compound	symmetry	case	measured	functional	remark	result
IrMn/SiO₂ stack	-	-	-	DFT-r2SCAN	a learned potential made the glass	WF_eff 4.64 eV; Φm of the separated electrode 4.86 eV; ideal work of separation with unrelaxed surfaces 0.851 J m⁻²
NaTa₀.₅Sb₀.₅O₃–PbTiO₃ heterointerface, pseudomorphic on CaZr₀.₅Ge₀.₅O₃(001)	-	-	-	a dielectric-dependent hybrid+SOC	-	valence band offset ΔEv (positive if lower in PbTiO₃) -1.99 eV; calculated bandgap of NaTa₀.₅Sb₀.₅O₃ 5.50 eV; calculated bandgap of PbTiO₃ 2.32 eV
R-3m KSmS2(10-14) on I-42m Cu2HgSiTe4(110)	-	-	-	r2SCAN+rVV10	-	work of separation 0.460 J m⁻²; closest atomic contact across the interface 2.21 Å; dipole-induced potential shift at the interface -1.15 eV
BeS(110) (F4̄3m) on an InGaZnO₄(112̄0) (R3m) substrate	-	-	-	r2SCAN+rVV10	-	work of separation 0.986 J m⁻²; closest atomic contact across the interface 1.54 Å; dipole-induced potential shift at the interface 1.39 eV
I4/mmm In(110) on Fm-3m MgO(100), fit 2	-	-	-	r2SCAN+rVV10	-	closest atomic contact across the interface 2.89 Å; dipole-induced potential shift at the interface 0.719 eV
ZnO(112̄0) (P6₃mc) with a CaI₂(0001) (P3̄m1) overlayer	-	-	-	r2SCAN+rVV10 with HSE06 band edges	-	valence band offset ΔEv (positive if lower in ZnO) -0.355 eV; conduction band offset ΔEc (positive if lower in ZnO) 1.40 eV
Si(110) (Fd3̄m) with an AlN(112̄0) (P6₃mc) overlayer	-	-	the interface of Si with AlN: valence band offset 2.8 eV (in size, film, XPS), conduction band offset 2.3 eV (AlN's edge is the higher, film, evaluated from XPS band alignment)	r2SCAN+rVV10 with HSE06 band edges	-	valence band offset ΔEv (positive if lower in Si) -2.83 eV; conduction band offset ΔEc (positive if lower in Si) 1.70 eV
Ta₂N(0001) (P3̄1m) on a LaBr₃(101̄0) (P6₃/m) substrate	-	-	-	r2SCAN+rVV10	this method failed a lab check: work of separation	work of separation 0.821 J m⁻²
P-3m1 NiTe2(0001) on F-43m ZnS(110), fit 3	-	-	-	r2SCAN+rVV10 with HSE06 band edges	this method failed a lab check: a barrier's change between two metals on one substrate	n-type Schottky barrier height 1.49 eV; p-type Schottky barrier height 1.91 eV
PbHf₀.₂₅Ge₀.₇₅O₃–NaSbO₃ heterointerface, pseudomorphic on SrGeO₃(001)	-	-	-	a dielectric-dependent hybrid+SOC	-	valence band offset ΔEv (positive if lower in NaSbO₃) 1.98 eV; calculated bandgap of PbHf₀.₂₅Ge₀.₇₅O₃ 3.05 eV; calculated bandgap of NaSbO₃ 4.03 eV
SrO(100) (Fm3̄m) with a KF(100) (Fm3̄m) overlayer	-	-	-	r2SCAN+rVV10 with HSE06 band edges	-	valence band offset ΔEv (positive if lower in SrO) -3.92 eV; conduction band offset ΔEc (positive if lower in SrO) -0.298 eV
BaZnO₂(011̄2) (P3₁21) with a CsF(100) (Fm3̄m) overlayer	-	-	-	r2SCAN+rVV10 with HSE06 band edges	-	valence band offset ΔEv (positive if lower in BaZnO₂) -2.68 eV; conduction band offset ΔEc (positive if lower in BaZnO₂) 0.690 eV
VTc(100) (Pm3̄m) contact to SnF₄(001) (I4/mmm)	-	-	-	r2SCAN+rVV10 with HSE06 band edges	this method failed a lab check: a barrier's change between two metals on one substrate	n-type Schottky barrier height -0.250 eV; p-type Schottky barrier height 5.79 eV
Os/ZrO₂ stack	-	-	-	DFT-r2SCAN	a learned potential made the glass	Φm of the separated electrode 4.88 eV; ideal work of separation with unrelaxed surfaces 2.54 J m⁻²
In0.6875Ga0.3125As0.75P0.25/In0.375Al0.625As0.75P0.25 on InP(001)	-	-	-	HSE06+SOC	-	conduction band offset ΔEc (positive if lower in In₀.₆₈₇₅Ga₀.₃₁₂₅As₀.₇₅P₀.₂₅) 0.790 eV; valence band offset ΔEv (positive if lower in In₀.₃₇₅Al₀.₆₂₅As₀.₇₅P₀.₂₅) 0.238 eV; calculated bandgap of In₀.₆₈₇₅Ga₀.₃₁₂₅As₀.₇₅P₀.₂₅ 0.723 eV; calculated bandgap of In₀.₃₇₅Al₀.₆₂₅As₀.₇₅P₀.₂₅ 1.75 eV
P63/mmc Ti(0001) on Pnma Ca2SiO4(010)	-	-	-	r2SCAN+rVV10	this method failed a lab check: work of separation	work of separation 1.58 J m⁻²
Y₃Co₂Te₂	P3̄m1	-	-	r2SCAN+rVV10	-	density ρ 6.28 g/cm^3; E_hull (compound itself excluded from the hull) 15 meV atom⁻¹; atomization energy per atom 4.97 eV atom⁻¹; D(EF) 0.52 per eV per atom
Ta₂Se₃(101̄) (P2₁/m) on a K₂Te(110) (Fm3̄m) substrate	-	-	-	r2SCAN+rVV10	this method failed a lab check: work of separation	work of separation 0.399 J m⁻²
YGa3	P63/mmc	partner: Al(001)	-	r2SCAN+rVV10	-	DFT (r2SCAN+rVV10) work of adhesion to the aluminum (001) surface 1.74 J m⁻²
ZrOS(100) (P2₁3) with a KMgF₃(100) (Pm3̄m) overlayer, coincidence cell 2	-	-	-	r2SCAN+rVV10 with HSE06 band edges	-	valence band offset ΔEv (positive if lower in ZrOS) -4.93 eV; conduction band offset ΔEc (positive if lower in ZrOS) 1.39 eV
ZnSe(110) (F4̄3m) on an AlAs(110) (F4̄3m) substrate	-	-	-	r2SCAN+rVV10	-	work of separation 1.53 J m⁻²; closest atomic contact across the interface 2.40 Å; dipole-induced potential shift at the interface -0.109 eV
AgAlTe₂(103) (I4̄2d) on a WSe₂(0001) (P6₃/mmc) substrate	-	-	-	r2SCAN+rVV10	-	work of separation 0.202 J m⁻²; closest atomic contact across the interface 2.88 Å; dipole-induced potential shift at the interface 0.441 eV
LaBi(100) (Fm3̄m) on a KBr(100) (Fm3̄m) substrate	-	-	-	r2SCAN+rVV10	-	closest atomic contact across the interface 3.28 Å; dipole-induced potential shift at the interface 1.74 eV
Al₀.₇Ba₀.₃O₀.₈₂N₀.₃₅ in contact with GaN	-	-	-	r2SCAN with hybrid band edges	a learned potential made the glass	valence-edge offset (barrier for holes from GaN into Al₀.₇Ba₀.₃O₀.₈₂N₀.₃₅) -0.349 eV
Ta₆Pt₈Be₁₅	Fm3̄m	-	-	DFT-r2SCAN	-	net magnetic moment μ 0.0 μB/atom
CeO₂(110) (Fm3̄m) with a ZnSe(110) (F4̄3m) overlayer	-	-	-	r2SCAN+rVV10 with HSE06 band edges	-	valence band offset ΔEv (positive if lower in CeO₂) 2.26 eV; conduction band offset ΔEc (positive if lower in CeO₂) 1.13 eV
Ru(101̄1) (P6₃/mmc) on an InOF(101) (Fddd) substrate	-	-	-	r2SCAN+rVV10	-	closest atomic contact across the interface 2.08 Å; dipole-induced potential shift at the interface -0.271 eV
RuAl(110) (Pm3̄m) on a B₆P(101̄1) (R3̄m) substrate	-	-	-	r2SCAN+rVV10	-	closest atomic contact across the interface 2.30 Å; dipole-induced potential shift at the interface -1.57 eV
weberite-type Ca₂Sb₂O₇	-	-	band gap 3.6 eV (powder)	G0W0 with spin-orbit coupling	-	calculated E_gap 4.6 eV
BaMoO₃(110) (Pm3̄m) on a Lu₂Sn₂O₇(110) (Fd3̄m) substrate	-	-	-	r2SCAN+rVV10	this method failed a lab check: work of separation	work of separation 1.83 J m⁻²
Cd₂SeTe(110) contacted by ErSb	-	-	-	r2SCAN with HSE06 band edges	this method failed a lab check: a barrier's change between two contacts on one III–V crystal; this method failed a lab check: a barrier's change between two nitrides or other such compounds on Si or Ge; 4f levels left out	n-type Schottky barrier height -0.310 eV; p-type Schottky barrier height 1.41 eV
Nb₆Ga₃N₂	P3̄1m	-	-	DFT-r2SCAN	-	average volume per atom 15 Å3/atom